According to r2SCAN+rVV10, one Na atom on free-standing monolayer 1H-MoS2 with two neighbouring empty S columns (where it lands, in a periodic sheet of 77 atoms) has a highest filled level relative to the vacuum (on the atom's side) of -5.12 eV and a lowest empty level relative to the vacuum (on the atom's side) of -4.52 eV. According to r2SCAN+rVV10, Sc-doped rocksalt AlN with 41.7% of the cation sites substituted (fully relaxed, single Al$_{28}$Sc$_{20}$N$_{48}$ SQS) has a lattice constant a of 4.253 Å. At the ωB97M-V//ωB97X-D3(BJ) level, the ionizing collision of an electron with a free TiF$_{2}$(OH) molecule producing TiF(OH) + F⁺ + 2e (remark: not checked against measurements) shows a thermochemical threshold energy at 0 K of 23.75 eV. According to HSE06 on r2SCAN geometries, a Zn atom (neighbours O at 1.89, 1.98, 2.05 and 2.13 Å; nearest metal In at 2.83 Å; 2.56 Å from the defect) at interstitial H (charge 0; as H on metal; nearest metals Zn at 1.8 Å, Ga at 2.2 Å, Zn at 2.4 Å, Zn at 2.6 Å and Ga at 2.7 Å) in amorphous InGaZnO4 (cooled at 3 K/ps) (remark: a learned potential made the glass; the isotropic part lacks core polarization; this form is never the stable one in HSE06) has an isotropic ⁶⁷Zn hyperfine coupling of -12.5 MHz, a principal ⁶⁷Zn hyperfine value (smallest in size) of -12.1 MHz, a principal ⁶⁷Zn hyperfine value (middle in size) of -12.5 MHz and a principal ⁶⁷Zn hyperfine value (largest in size) of -12.8 MHz. According to transition-state theory on r2SCAN+rVV10, H2 adsorbed on amorphous SiO2 with 4.1 OH per nm², carrying the product of O-H* + Mo(cht)(CO)3 → O-Mo(CO)3(cht·H)* (1.45 nm² slab cell, gas phase at 10 Pa) (remark: not checked against measurements; one patch of a glass that a learned potential made; the slab has a lower form) has a log10 of the equilibrium fractional coverage by the intact molecule, ignoring reactions (250 °C) of -7.6. At the r2SCAN + T-matrix and Boltzmann transport level, a Cl-on-P substitution in cubic aluminum phosphide (charge +2, defect conc. 1E20 cm-3, w/o free-carrier scattering) (remark: this method missed its lab check on dopants that give free carriers) shows a lattice thermal conductivity at 300 K (with only the defect's mass change) of 104 W/(m K). According to r2SCAN, an O atom (bonded to 4 In at 2.08 to 2.56 Å) in In$_{2}$O$_{3}$ in the amorphous state (quenched structure 1, no defects) (remark: such values missed their lab check; a learned potential made the glass) has a quadrupole coupling C_Q of ¹⁷O of 2.98 MHz and a field-gradient asymmetry η of 0.79. At the optB88-vdW//rev-vdW-DF2 level, the reaction Al(N(CH3)2)(Cp)* → Al(N(CH3)2)* + (Cp)* on Al-terminated Al3Ta(110) (remark: this method puts whole depositions too far uphill) shows a reaction energy (each species adsorbed separately) of 0.63 eV. At the r2SCAN level, an O atom (bonded to 3 In and 1 Zn; 3.47 Å from the defect) at an O vacancy (charge +2; the missing O was bonded to 3 In and 1 Zn; nearest metals Zn at 2.1 Å, In at 2.2 Å, In at 2.5 Å, In at 2.7 Å and Zn at 3.4 Å) in non-crystalline In-Zn oxide of metal composition In:Zn = 1:1 (remark: such values missed their lab check; a learned potential made the glass) shows a quadrupole coupling C_Q of ¹⁷O of 2.16 MHz and a field-gradient asymmetry η of 0.57. According to transition-state theory on rev-vdW-DF2//r2SCAN+rVV10, MoCl5 adsorbed on a full inhibitor layer of HCOOH (bound by HCOOH → CHO2* + ½ H2; 5.6 per nm²), less one molecule per cell, on bare TiN(100) surface (1.78 nm² slab cell, gas phase at 10 Pa) (remark: not checked against measurements; with estimated vibrations) has a log10 of the equilibrium fractional coverage by the intact molecule, ignoring reactions (400 °C) of -0.4. At the HSE06-D3(BJ)//r2SCAN+rVV10 level, HfCl4 adsorbed on a full inhibitor layer of acetylacetone (enol) (bound by Hacac + OH* → C5H7O2* + H2O; 2.8 per nm²) on Cu$_{2}$O(100) surface bearing 5.6 bridging OH groups per nm², representing the native oxide of copper (cell footprint 1.43 nm²) (remark: not checked against measurements) shows a molecular adsorption energy (negative if bound) of -0.44 eV. According to PBEsol, a single W adatom on Cu(100) with Si in a quarter of its top layer (remark: the same calculation in r2SCAN+rVV10 missed its lab check on metal adatoms; the adatom is metastable, as it's lower once it enters or rearranges the surface; functionals disagree on its spin; the added element's arrangement is assumed) has an adsorption energy from the free atom (negative if bound) of -4.527 eV.